crystal & space group & system & functional & remark & result \\
\hline
SnCd$_{4}$S$_{3}$Te$_{2}$ & I4mm, No. 107 & at a pressure of 1 GPa & r²SCAN & - & mean atomic volume 24.2 Å³/atom \\
AlPN2 & - & sheet, +0.8% biaxial strain in its plane & r²SCAN & doubtful & m$_{h}$* (harmonic average over directions) 1.601 m_e \\
Pt2Ni2SiGe3 & Pm & +2.4% uniaxial strain along [010] & PET-OMat-S (machine-learned potential) & - & mean atomic volume 15.1 Å³/atom \\
TiMg$_{2}$SiO$_{6}$ & R3, No. 146 & +1.2% uniaxial deformation along [11$\bar{2}$0] & rigid-ion Morse (force field) & - & E(ε) − E(0) 1.155 meV per atom; σ$_{uniaxial}$ (tensile > 0) 3.232 GPa \\
Ge$_{3}$N$_{2}$ & R3m, No. 160 & - & PET-OMat-S (machine-learned potential) & - & mean atomic volume 14.2 Å³/atom \\
Sn$_{2}$Ag$_{3}$Pd$_{3}$ & Pmm2, No. 25 & (001) in-plane biaxial strain of +2% & PBE & - & unit cell dimension a 4.830 Å; length of lattice vector b 6.045 Å; c-axis lattice parameter 4.926 Å; volumetric mass density 10.16 g/cm3; mean nearest-neighbour distance 2.835 Å; d$_{min}$(Sn–first shell) 2.818 Å \\
Al$_{3}$Cu & C2/m, No. 12 & - & PBE & - & volumetric mass density 3.957 g/cm3; mean nearest-neighbour distance 2.694 Å; unit cell dimension a 9.169 Å; length of lattice vector b 2.802 Å; c-axis lattice parameter 4.810 Å; β (conventional cell) 101.0 ° \\
wurtzite beryllium sulfide & - & - & r²SCAN & - & total energy per atom referenced to the zinc-blende (B3) structure 7.56 meV per atom \\